Computed values

At the PBEsol+D3(BJ) level, AlBP2 (space group P3m1) (+2% uniaxial strain along [11-20]) shows a volume of 15.6 Å³/atom.